| crystal | symmetry | case | theory | remark | result |
|---|---|---|---|---|---|
| IrCuB | Fdd2 | neutral Cu monovacancy, periodic cell with 24 atoms | optB88-vdW | - | electronic density of states near the Fermi level (within about 0.4 eV) 0.240 states/eV per atom |
| (11-20)-oriented MgSc<sub>4</sub>AgZn<sub>2</sub> surface | R-3m | 4.8 Å thick layer | HSE06 | - | electronic density of states near the Fermi level (within about 0.2 eV) 0.852 states/eV per atom |
| CaZnIn<sub>5</sub> | P4/mmm | Sn at the Zn position, 1 of 4 replaced | WC | doubtful: it includes the strain energy of another functional's geometry | substitution energy E<sub>sub</sub> 0.2 eV |
| SnSi<sub>6</sub>Ge<sub>7</sub> | Cm | Bi at the Ge position (site 7 of 7), 1 of 21 replaced | LDA | doubtful: it includes the strain energy of another functional's geometry | substitution energy E<sub>sub</sub> 1.4 eV |
| Mn2PtGe | P4/mmm | Si substituting for Ge, 1 in 8 | r²SCAN | - | substitution energy E<sub>sub</sub> -0.2 eV |
| Mo2CoAl9 | P1 | neutral Al vacancy (site 1 of 5), 36-atom cell, from the pure elements | SCAN+rVV10 | doubtful: it includes the strain energy of another functional's geometry | E<sub>f</sub> 1.5 eV |
| (100)-oriented CaAu<sub>2</sub>GaAl surface | I-4m2 | 8.3 Å thick layer | r²SCAN | - | mean NN distance 2.668 Å; slab thickness d between the centres of the outermost atoms 6.549 Å; minimum interatomic distance 2.523 Å |
| Y<sub>2</sub>SSeH<sub>2</sub> | P-3m1 | neutral Se monovacancy, periodic cell with 24 atoms | DD-r²SCANH | doubtful | computed width of the largest electronic gap close to E<sub>F</sub> 1.411 eV |